Relaxed structures from a DFT study of C on Al's site in Ga7AlAs8 (F-43m)

They can include metastable forms and reference structures, such as a clean host or a free molecule. Learned potentials proposed many of the starting structures, and made any amorphous part.

A periodic cell (Al3As32CGa28, charge -1), relaxed in DD-RSH-CAM with forces of up to 0.12 eV/Å left:
64
Lattice="0 11.3396 0 -11.3396 0 0 0 0 11.3396" pbc="T T T"
Ga -8.493 2.824 0.011
As -1.396 1.425 1.393
As -7.039 1.451 1.436
As -9.868 4.276 1.438
As -4.215 4.274 1.415
As -7.04 7.103 1.419
As -1.383 7.075 1.38
As -9.888 9.922 1.39
As -4.238 9.929 1.377
Ga -8.468 -0.001 2.82
Ga -11.317 2.845 2.823
Ga -11.318 8.506 2.802
Ga -2.81 11.333 2.805
Ga -5.635 2.914 2.898
Ga -8.402 5.68 2.898
Ga -2.861 5.759 2.857
Ga -5.552 8.454 2.86
As -9.899 1.413 4.243
As -4.238 1.401 4.234
As -1.419 4.273 4.212
As -9.915 7.075 4.235
As -7.045 9.895 4.213
As -1.382 9.93 4.233
As -4.367 6.946 4.362
As -6.942 4.375 4.473
Ga -2.865 8.454 5.546
Ga -2.902 2.914 5.633
Ga -8.404 8.412 5.633
Ga -8.476 2.839 5.661
Ga -11.337 5.656 5.66
Al -11.32 11.334 5.668
Ga -5.659 11.318 5.656
C -5.981 5.333 5.976
As -4.476 4.375 6.938
As -6.94 6.839 6.935
As -1.439 1.449 7.035
As -1.425 7.103 7.037
As -9.868 9.876 7.037
As -4.215 9.894 7.041
As -7.084 1.392 7.08
As -9.92 4.231 7.08
Ga -2.903 5.679 8.398
Ga -5.636 8.412 8.399
Ga -2.825 0 8.464
Ga -5.665 2.838 8.471
Ga -0.015 2.824 8.489
Ga -8.476 5.654 8.471
Ga -11.317 8.489 8.465
Ga -8.494 11.301 8.491
As -9.903 1.415 9.898
As -4.248 1.414 9.897
As -7.084 4.231 9.915
As -1.442 4.276 9.864
As -9.9 7.068 9.898
As -4.239 7.076 9.912
As -7.04 9.875 9.864
As -1.394 9.921 9.882
Ga -2.826 2.844 11.313
Al -11.32 5.643 11.316
Ga -5.663 5.655 11.332
Ga -8.469 8.49 11.314
Ga -2.805 8.506 11.313
Ga -11.321 11.336 11.316
Al -5.673 11.335 11.317
